Simulation summary

Ga on As's site near the interface of Al2O3 on cation-terminated In0.5Ga0.5As(001), 0.7 Å into the In0.5Ga0.5As from interface 2, the lower cation-terminated (001) face of In0.5Ga0.5As against Al2O3, at a site bonded to 2 Ga + 2 In, Fermi level at the VBM of In0.5Ga0.5As, against α-Ga and grey As
functional: HISS
remark: one site in one model; includes a wider rearrangement of the stack; not converged with the cell's size; a hybrid's energy for a metal is a doubtful reference; not checked against measurements
formation energy of the 0 charge state: 1.49 eV

amorphous In-Ga-Zn oxide (In:Ga:Zn = 1:1:4), Zn atom (neighbours O at 1.87, 1.92 and 2.00 Å; nearest metal Ga at 2.64 Å; 4.89 Å from the defect) at an O vacancy holding one H (charge 0; as H on metal; the missing O was bonded to 2 Ga and 2 Zn; nearest metals Ga at 1.8 Å, Zn at 1.8 Å, Zn at 2.5 Å, Ga at 2.6 Å and Zn at 3.3 Å)
functional: HSE06 on r²SCAN geometries
remark: a learned potential made the glass; it may ionize in a larger cell; this form is never the stable one in HSE06
integrated s spin density within the atom's PAW sphere: 0.027 electrons
p-orbital spin population in the atom's PAW sphere: 0.041 electrons
d-projected spin population within the atomic PAW sphere: 0.020 electrons

orthorhombic NiSi [Pnma], O bound to the Si vacancy
functional: RPBE on rescaled r²SCAN geometries
remark: not checked against measurements
log10 of the vacancy-to-host-atom ratio at which half of the oxygen is trapped at 100 °C: -12.7
log10 of the vacancy-to-host-atom ratio at which half of the oxygen is trapped at 400 °C: -7.1
log10 of the vacancy-to-host-atom ratio at which half of the oxygen is trapped at 800 °C: -4.5

amorphous oxide with a metal composition of In:Ga:Zn = 1:4:1, O atom (bonded to 2 Ga and 1 Zn; 3.50 Å from the defect) at interstitial H (charge +1; as a hydroxyl; nearest metals Ga at 2.3 Å, Zn at 2.3 Å, Ga at 2.4 Å, Ga at 2.5 Å and In at 2.8 Å)
functional: LAK on r²SCAN geometries
remark: such values missed their lab check; a learned potential made the glass
NQCC C_Q for ¹⁷O: 4.78 MHz

anatase (TiO2), Mn(Ti) defect, charge 0, spin 3/2, about D2d symmetry, nucleus: Ti with 6 O at 1.91 to 1.99 Å, 3.02 Å from the atom with the most spin, mean of 4 alike
functional: HSE06
remark: hardly checked against measurements for such a metal
smallest-magnitude principal value of the ⁴⁷Ti hyperfine tensor: -0.99 MHz
intermediate-magnitude principal value of the ⁴⁷Ti hyperfine tensor: -1.25 MHz
principal value of A(⁴⁷Ti) with the largest magnitude: -1.85 MHz
core-polarization contribution to the ⁴⁷Ti isotropic hyperfine coupling: 0.09 MHz

cubic Zn3MgSe4 [P-43m], Ge(Zn) defect, an ordered alloy, with the pure elements as reservoirs
functional: rev-vdW-DF2 with HSE06 band edges
remark: not checked against measurements
formation energy ΔE_f with the Fermi level at the center of the bandgap: 1.84 eV
favoured charge state with the Fermi energy at the middle of the band gap: 0.00 e

SiH2Cl2(ads) → SiHCl2(ads) + H(ads) on TaSi2(10-12) (Si termination, Br precoverage 7.9 nm⁻²), 1.53 nm² cell
functional: rev-vdW-DF2
remark: not checked against measurements; the surface itself rearranges; an adsorbed state may be short-lived; it may split as it lands; the layer rearranges into a higher form than its reference, and a lower one may exist; the layer has a lower arrangement that the search missed; may include a further rebuilding of the surface
ΔE_r (each adsorbed species calculated separately): 0.53 eV

amorphous oxide with a metal composition of In:Ga:Zn = 3:1:1, Ga atom (with a share of the trapped electrons; neighbours O at 1.83, 1.86 and 1.86 Å; nearest metal In at 2.76 Å; 1.73 Å from the defect) at an O vacancy (charge 0; the missing O was bonded to 2 In and 1 Ga; nearest metals In at 1.6 Å, Ga at 1.7 Å, In at 2.2 Å, In at 3.1 Å and Zn at 3.5 Å)
functional: LAK on r²SCAN geometries
remark: such values missed their lab check; a learned potential made the glass
⁷¹Ga quadrupole coupling C_Q (eQV_zz/h): 10.9 MHz
quadrupolar asymmetry parameter η_Q: 0.31

hydroxylated monoclinic HfO2(001) surface (7.6 bridging OH/nm²), N atom (in C12H29N3Ta; bonded to 2 C and Ta, and to Hf of the surface) of the adsorbed product of the step O-H* + Ta(NtBu)(NEt2)3 → O-Ta(NtBu)(NEt2)2* + HNEt2, coverage 0.95 per nm²
functional: r²SCAN+rVV10
remark: the product may have lower forms
minimum bond distance r_min(N–C): 1.48 Å
maximum N–C bond length: 1.50 Å
bond length d(N-Ta): 2.14 Å
nitrogen–hafnium bond distance to the surface: 2.55 Å
vertical position with respect to the top non-H surface atom prior to adsorption: 1.5 Å

wurtzite AlN [P63mc], Hg(Al) defect, charge +1, spin 1, about Cs symmetry, nucleus: Al with 4 N at 1.87 to 1.90 Å, 3.84 Å from the atom with the most spin, mean of 2 alike
functional: r²SCAN on HSE06 geometries
²⁷Al quadrupolar coupling constant: -2.89 MHz
site spin magnetisation (Voronoi-cell integration): 0.004 electrons

Ru [P63/mmc], periodically ordered alloy containing 1 Ni_Ru per 16 Ru lattice sites, neutral Ru15Ni cell of symmetry P-6m2, in tension along [0001], other stresses relaxed
functional: r2SCAN
remark: run without spin, though a magnetic state lies lower at the highest stress
volumetric strain at a tensile strain of 10.8%: 6.4 %
volumetric strain at a tensile strain of 12.5%: 7.3 %
volumetric strain at a tensile strain of 15%: 8.6 %

cuprite (Cu2O), H(i) defect, net spin 1 μB at charge 0 and 0 μB at charge -1, in a metastable form at charge 0
functional: r2SCAN
remark: one vibration describes it poorly; the carrier changes its orbital on the way; from an extrapolated curve; such barriers missed their lab check, and real ones can be far lower
height of the crossing point above the initial-state minimum in the configuration coordinate diagram, electron capture at q = 0: 0.86 eV